DFT results

| Compound | Space group | System | Functional | Remark | Result |
|---|---|---|---|---|---|
| cubic NiAl | Pm-3m | substitutional silver impurity at the aluminum site | r2SCAN | - | Bader charge on Ag -0.45 e; local magnetic moment on Ag 0.0 μB; V_rel 4.3 Å³; minimum Ag-Ni distance 2.60 Å; minimum Ag-Al distance 2.83 Å |
| 4H-SiC | P6_3mc | substitutional lanthanum impurity at the carbon site, 4H polytype, hexagonal (h) C site, charge -1, La relaxed off the site | PBEsol | from a small supercell, whose images affect the defect strongly | interatomic distance between La and the closest of the silicon atoms neighboring it or its unrelaxed position 2.60 Å; k_stretch(La–Si) for the Si closest to La among those adjacent to it or to its initial site 9.0 eV/Å²; interatomic distance from La to each of its 2 nearest C among the neighbours of La and of its original site 2.62 Å; spring constant for stretching between lanthanum and each of the 2 closest carbon atoms adjacent to it or to its initial position 2.1 eV/Å²; length of each of the 2nd through 3rd shortest La–Si contacts, counting neighbors of La and of its unrelaxed position 2.69 Å; longitudinal force constant between La and each of the 2nd to 3rd nearest Si atoms neighboring it or its starting site 7.8 eV/Å² |
| the reaction cyclo[C(CCH3)CCCHCH]* → cyclo[C(CCH2)CCCHCH]* + H* on Ni/Si-terminated NiSi(111) | - | - | rev-vdW-DF2 | not checked against measurements | reaction energy with each species adsorbed separately 0.07 eV |
| α-cristobalite SiO2(101) terminated by 4.9 non-geminal single silanol groups per nm² | - | reaction O-TaCl4* + BEt3 → O-TaEtCl3* + BEt2Cl (ligand swap with a co-reactant; following O-H* + TaCl5 → O-TaCl4* + HCl; the grafted Ta is bonded to one O and one OH of the surface), 1.63 nm² cell | rev-vdW-DF2//r2SCAN+rVV10 | not checked against measurements | adsorption energy prior to reaction, negative for binding -0.50 eV; E_rxn (separated products vs. separated reactants) 0.55 eV; reaction energy for the lowest-energy site found, between separated reactants and separated products 0.40 eV; reaction energy from separated reactants to adsorbed products, before desorption 0.14 eV; desorption energy of the gas-phase product 0.41 eV |
| zinc-blende GeSi | F-43m | Be on Si's site, ordered model, charge -2, no free-carrier scattering, 1e20 defects/cm³ | r2SCAN + T-matrix and Boltzmann transport | this method missed its lab check on dopants that give free carriers; the change in the bonds probably reaches beyond the atoms calculated; the real, disordered material conducts heat much less well | phonon thermal conductivity at 300 K with the defect's mass mismatch but unchanged force constants 119 W/(m K); phonon thermal conductivity at 300 K with defect-induced force-constant changes but no mass difference 97.8 W/(m K) |
| interstitial F at the coincidence interface of C54 TiSi2(001) with Si-terminated 3C-SiC(111) | - | one solute atom per 0.59 nm², matched at 3:7 surface cells, rotated by 10.7°, SiC strained by 1.6% and 1%, with a the shortest axis and c the longest | PBEsol | the same calculation in r2SCAN missed its lab check; an idealized interface, with no sites tried inside the SiC; includes a transfer of charge that parted faces wouldn't have | solute-induced change in the work of separation per solute atom in the Rice-Wang model, solute on the SiC side after fracture (negative = embrittling) -3.72 eV |
| a-Al2O3 (7.2 OH/nm²) | - | bis(ethylbenzene)molybdenum adsorbed on a full inhibitor layer of acetylacetone (enol) (bound by Hacac + OH* → C5H7O2* + H2O; 3.6 per nm²), less one molecule per cell,, 1.11 nm² cell | transition-state theory on HSE06-D3(BJ)//r2SCAN+rVV10 | not checked against measurements; crowded by its periodic images; one patch of a glass that a learned potential made; the slab has a lower form; with estimated vibrations | Arrhenius E_a for molecular desorption at 250 °C 0.69 eV; log10 of the rate coefficient for molecular desorption in s⁻¹ at 150 °C 10.2; log10 of the rate coefficient for molecular desorption in s⁻¹ at 250 °C 11.8; log10 of the rate coefficient for molecular desorption in s⁻¹ at 350 °C 12.8 |
| clean ruthenium (0001) surface | - | reaction Hf(NMe2)4 → Hf(NMe2)3* + NMe2* (Hf(NMe2)4 = tetrakis(dimethylamido)hafnium) at a full inhibitor layer of 3-hexyne (bound by hexyne → C6H9* + ½ H2; 3.2 per nm²), 1.57 nm² cell | rev-vdW-DF2//r2SCAN+rVV10 | not checked against measurements; from a constrained structure, not a true saddle | E_TS relative to the separated reactants 2.90 eV; surface reaction barrier starting from the adsorbed state 3.65 eV; change in transition-state energy on inhibition, inhibited minus uninhibited, most favourable site on each surface 5.46 eV |
| the aqueous cleavage of the Si-O bond of Si(OH)3-OCH3 (a cluster model of deposited SiO2) by F⁻ | - | 3 further explicit waters, etchant at 1 mol/L, associative path | DLPNO-CCSD(T)/CBS//B3LYP-D4 plus ωB97M-V/SMD solvation | this method missed its lab check | free energy of the pre-reaction complex with respect to the isolated reactants at 25 °C 14.8 kJ/mol; G_rel of the 1st TS (forming Si–F bond, 25 °C, zero at separated reactants) 41.7 kJ/mol; Gibbs energy of the addition intermediate at 25 °C measured from the isolated reactants 25.4 kJ/mol; Gibbs energy change from the separated reactants to transition state 2 (Si–O bond scission accompanied by 2 hydrogen transfers) at 25 °C 74.8 kJ/mol; Gibbs free energy of the product complex relative to the separated reactants at 25 °C 23.2 kJ/mol |
| TiN | Fm-3m | in biaxial tension in (110), equal strains in the plane, free along its normal | PBEsol | past the first instability in r2SCAN | average biaxial true stress at 22% equibiaxial strain 60.6 GPa; average biaxial true stress at 24% equibiaxial strain 60.3 GPa; average biaxial true stress at 26% equibiaxial strain 59.6 GPa; average biaxial true stress at 28% equibiaxial strain 58.7 GPa |
| CaF2-type PtGa2 | - | (110) top surface, current in that plane and perpendicular to [1-10], single crystal with fully diffuse surfaces | r2SCAN + a Boltzmann size-effect model | not checked against measurements; its bulk resistivity comes from a calculation that missed its lab check | resistivity of a 5 nm wide square wire at 295 K 27.6 μΩ-cm; resistivity of a 10 nm wide square wire at 295 K 19.2 μΩ-cm; resistivity of a 20 nm wide square wire at 295 K 14.7 μΩ-cm |
| Si(100)-(2×1):H with one H bonded to each Si of every dimer | - | band of the Si-H stretch of SiH bonded to three Si (4 modes per cell) at the reacting site before the step Si-H* + RuCp2 → Si-Ru(C5H5)* + CpH, 1.2 nm² cell | PBEsol | not checked against measurements; rough, from few k-points | integrated IR absorption intensity per cell, summed over both in-plane polarisations 75 km/mol |
| a-InGaO (In:Ga = 3:1) | - | O atom (neighbours Ga at 1.89 Å (which has 5 O), In at 2.11 Å (6 O), In at 2.15 Å (6 O)), defect-free, quenched sample 1, 1 eV broadening, energy scale calibrated to ZnO's measured peak | r2SCAN with a full core hole | such values missed their lab check; a learned potential made the glass | leading-edge position of the O K-edge XAS at σ_abs = 0.25 Mb 531.66 eV; O K-edge XAS centroid (528–548 eV) 538.44 eV; O K-edge XAS peak position (1st of 2 peaks) 534.1 eV; hν at the 2nd of 2 O K-edge absorption maxima 537.8 eV |
| dissociative (e,2e) reaction of gas-phase SeO2(OH)2 leading to neutral SeO(OH)2 and the O⁺ ion | - | - | ωB97M-V//ωB97X-D3(BJ) | not checked against measurements | 0 K thermochemical threshold energy 16.18 eV |
| cubic Ir | Fm-3m | substitutional Nb (Ir site) at the 1/2⟨110⟩ dislocation of edge character, Burgers vector 1/2⟨110⟩, line along ⟨112⟩, glide plane (111), one defect per 9.4 Å of line | RPBE on PBEsol geometries | the same calculation in r2SCAN missed its lab check in other metals | binding energy to the dislocation (positive = attractive) 0.62 eV |
| otherwise clean GaN(10-10) | - | reaction H* + H* → H2(g) (recombinative desorption) at two bonded surface atoms (Al-H and N-H), 1.32 nm² cell | r2SCAN+rVV10 | - | ZPE correction to E_a -0.12 eV; ZPE correction to the reaction energy, with separated products as the final state -0.23 eV |
| bare bixbyite In2O3(111) surface | - | etch step HBr(g) → Br (on 3 In) + H (on 1 O) (HBr splitting its H-Br bond, starting over In and O), 1.78 nm² cell | r2SCAN+rVV10 | not checked against measurements; no saddle was found | activation barrier relative to the initial state 0.00 eV |
| near-interfacial V_O defect with one Cl atom added, a-SiO2 on a-InGaZnO4, model #2 | - | 1.7 Å into the amorphous SiO2 from interface 1 | HSE06 | one site in one model; a nearby site is lower; a lower state of another sort isn't counted; not checked against measurements | binding energy with respect to atomic Cl (positive = exothermic binding) at E_F = E_C of amorphous InGaZnO4 3.93 eV |
| aqueous half-reaction [RuF(OH)3(H2O)2] + e⁻ ⇌ [RuF(OH)3(H2O)2]⁻ | - | - | r2SCAN-D4/SMD//B3LYP-D4 with no outer waters and a literature proton hydration energy | the same calculation in ωB97M-V/SMD missed its lab check; the method's mean absolute error on like measurements is 0.26 V | E° vs SHE -0.67 V |
| rock-salt Al0.75Sc0.25N with 18.8% of the cations replaced by Be and 6.25% of the N atoms removed for charge neutrality | - | stress-free, one quasi-random Al27Sc12Be9N45 cell | r2SCAN+rVV10 | not checked against measurements | a lattice parameter 4.172 Å |
| gaseous GeH3(vinyl) | - | name: vinylgermane | B2GP-PLYP-D3(BJ)//ωB97X-D3(BJ) | not checked against measurements | vertical ionization energy 10.22 eV; AIE 9.61 eV |
| Y3Zn11 | Immm | r2SCAN structure, axes a < b < c | PBEsol + Boltzmann transport with a constant mean free path | the same calculation in r2SCAN missed its lab check; a component's sign depends on the scattering that is assumed | low-field ordinary Hall constant at 295 K for a field applied along the a direction (positive if hole-like) 4.61 ×10⁻¹⁰ m³/C; ordinary R_H (B ∥ b, B → 0, 295 K) 0.542 ×10⁻¹⁰ m³/C; ordinary weak-field Hall coefficient at 295 K with the field along the c axis (negative for electron-like carriers) 0.643 ×10⁻¹⁰ m³/C; 295 K ordinary Hall coeff. (low field, avg. over directions, − for electrons, + for holes) 1.93 ×10⁻¹⁰ m³/C |
| amorphous indium gallium zinc oxide with an atomic ratio of In:Ga:Zn = 3:1:2 | - | In atom (bonded to 5 O at 2.08 to 2.23 Å), defect-free, quenched sample 4 | r2SCAN with semicore states | such values missed their lab check, which had only other elements; a learned potential made the glass; the sign means little, as η is near 1 | quadrupole coupling constant C_Q of ¹¹⁵In 165 MHz |
| bulk ZrF4 crystal | C2/c | etch reaction ZrF4(s) + 3 Hhfac(g) → ZrF(hfac)3(g) + 3 HF(g) | r2SCAN+rVV10 | - | overall reaction energy, normalised to the number of atoms removed 2.08 eV |